{"formula": "BaHfSiO5", "sg": "C2/c", "xc": "vdW-DF", "E_form [eV/atom]": -3.3}
{"formula": "trigonal SrZn2P2", "sg": "No. 164", "xc": "r2SCAN", "E_form [eV/atom]": -0.8}
{"formula": "rhombohedral MgSn2WO6", "sg": "No. 146", "xc": "LDA", "remark": "doubtful: it includes the strain energy of another functional's geometry", "E_form [eV/atom]": -2.2}
{"formula": "MgSc2Ag", "sg": "Fm-3m", "xc": "PBEsol+SOC", "E_form [eV/atom]": -0.1}
{"formula": "Ta2W3C5", "sg": "Amm2", "xc": "HSE06", "remark": "doubtful: it includes the strain energy of another functional's geometry", "E_form [eV/atom]": -0.2}
{"formula": "cubic Ag3TaSe4", "sg": "No. 215", "xc": "PBEsol", "E_form [eV/atom]": -0.4}
{"formula": "NbMoN", "sg": "P4/nmm", "xc": "r2SCAN", "E_form [eV/atom]": -0.9}
{"formula": "monoclinic YLu3Sb2Te2", "sg": "No. 8", "xc": "HSE06", "E_form [eV/atom]": -1.4}
{"formula": "LaPtSi3", "sg": "I4mm", "xc": "N12", "E_form [eV/atom]": -1.0}
{"formula": "Be2Si2P3Bi", "sg": "C2", "xc": "WC", "remark": "doubtful: it includes the strain energy of another functional's geometry", "E_form [eV/atom]": -0.2}
{"formula": "cubic CaPdAg4", "sg": "No. 216", "xc": "SevenNet-l3i5 (machine-learned potential)", "E_form [eV/atom]": -0.2}
{"formula": "monoclinic Ta2NbSe6H3", "sg": "No. 8", "xc": "rVV10", "E_form [eV/atom]": -0.7}